Simulation summary

| formula | symmetry | system | theory | result |
|---|---|---|---|---|
| Ca<sub>4</sub>AsBiO | I4mm, #107 | - | r2SCAN | density 4.395 g/cm³; mean distance to the nearest neighbour 2.628 Å; lattice constant a 4.612 Å; lattice constant c 16.35 Å; mean distance from the Bi site to its 9 nearest neighbours 3.325 Å |
| ZnReO<sub>3</sub> | R-3, #148 | using the ZnMnO<sub>3</sub> cell parameters | PBEsol | lowest optical phonon at the zone centre (negative if imaginary) 97.78 cm⁻¹ |
| Li<sub>2</sub>SOH<sub>2</sub> | Pmn2<sub>1</sub>, #31 | - | r²SCAN+rVV10 | hole mass (harmonic mean over directions) 0.904 m_e; energy of mixing from LiOH and LiSH in the Ama2 structure 26.08 meV/atom |
| MgFe2SiP | I4mm | - | SevenNet-l3i5 (machine-learned potential) | volume 13.6 Å³/atom |